First-principles data

## Au2BaO2 (space group I4_1/amd, #141)
DFT-r2SCAN results
volume: 19.1 Å³/atom

## ordered MgSe0.5Te0.5 (space group P3m1, #156)
SCAN results
theoretical smallest direct gap: 2.350 eV